DFT results

Compound; System; Theory; Remark; Result
complex of sulfur with a Si dangling bond (back-bonded to 2 Si + 1 O) in the near-interface region of HfO2 on Si(001); in the silicon, 0.5 Å away from interface 1 with HfO2, top (001) face; HSE; "one site in one model; a metastable level; a lower structure may be missing; the passivant also bonds to other atoms; the defect moves or rebonds away from this site; this method missed its lab check"; Fermi energy relative to the Si VBM at which charge states +1 and 0 are equally stable 0.42 eV
interstitial Si near the interface of HfO2/SiO2 on Si(001); 1.3 Å into the amorphous HfO2 from interface 2, the first interface of SiO2 with HfO2, bonded to 1 Hf + 3 O at charge +2, bonded to 3 O + 1 Si at charge 0; r²SCAN; "one site in one model; the glass itself may hold the carrier; includes a wider rearrangement of the stack; its depth differs with its charge; the same calculation in HSE06 missed its lab check"; Fermi energy relative to the Si VBM at which charge states +2 and +1 are equally stable 0.67 eV
H_i close to the Si(111)–Si3N4 boundary; depth 5.8 Å in Si (interface 1), bonded to 2 Si in charge state +1 and to 1 Si in charge state -1; HSE; "one site in one model; a metastable level; this method missed its lab check"; "Fermi energy relative to the Si VBM at which charge states +1 and 0 are equally stable 0.91 eV; CTL (+1/0) depth below the Si CBM 0.22 eV; (+1/0) charge transition level above the VBM of amorphous Si3N4 2.36 eV; E_CBM(a-Si3N4) − ε(+1/0) 2.09 eV; Fermi energy relative to the Si VBM at which charge states 0 and -1 are equally stable 0.77 eV; CTL (0/-1) depth below the Si CBM 0.36 eV"
Si2N2O on Si(001); Si dangling bond (backed by three Si, a centre of the Pb family) with N in place of the Si near the interface, 0.9 Å from interface 1 on the Si side; HISS; "one site in one model; the defect moves or rebonds away from this site; the same calculation in HSE06 missed its lab check"; Fermi energy relative to the Si VBM at which charge states +2 and 0 are equally stable 0.52 eV
H_i close to the Si(001)–Al2O3 boundary; 0.8 Å into the Si from interface 1, the upper (001) face of Si against Al2O3, bonded to 1 O at charge +1, bonded to 1 Si at charge -1; TASK; "one site in one model; one charge is only metastable; its depth differs with its charge; the same calculation in HSE06 missed its lab check"; Fermi energy relative to the Si VBM at which charge states +1 and 0 are equally stable 1.61 eV
N on Si's site near the interface of nitrided SiO2 on Si(001); 2.6 Å into the Si from interface 1; TASK; "one site in one model; one charge is only metastable; includes a wider rearrangement of the stack; the same calculation in HSE06 missed its lab check"; Fermi energy relative to the Si VBM at which charge states -1 and -2 are equally stable 1.10 eV
Sn on the Si site near the interface of Si4O5N2 on Si(001); at a depth of 1.2 Å in amorphous Si4O5N2 from interface 2, with 1 N and 3 O nearest neighbors; HSE; "one site in one model; a metastable level; includes a wider rearrangement of the stack; this method missed its lab check"; "Fermi energy relative to the Si VBM at which charge states -1 and -2 are equally stable 0.71 eV; CTL (-1/-2) depth below the Si CBM 0.42 eV; (-1/-2) charge transition level above the VBM of amorphous Si4O5N2 2.96 eV; E_CBM(a-Si4O5N2) − ε(-1/-2) 3.04 eV"
interstitial O near the interface of Hf0.5Zr0.5O2/SiO2 on Si(001); 0.7 Å into the amorphous SiO2 from interface 2, the first interface of SiO2 with Hf0.5Zr0.5O2, bonded to 1 Hf + 2 Zr at charge 0, bonded to 1 Hf + 2 Si at charge -2; r²SCAN; "one site in one model; one charge is only metastable; its depth differs with its charge; the same calculation in HSE06 missed its lab check"; Fermi energy relative to the Si VBM at which charge states -1 and -2 are equally stable -3.04 eV
near-interface V_O in a ZrO2/SiO2/Si(001) heterostructure; 0.1 Å deep in a-ZrO2, measured from interface 3, the 2nd SiO2/ZrO2 interface, coordinated by 1 Si and 2 Zr; TASK; "one site in one model; one charge is only metastable; the same calculation in HSE06 missed its lab check"; Fermi energy relative to the Si VBM at which charge states +1 and 0 are equally stable -0.76 eV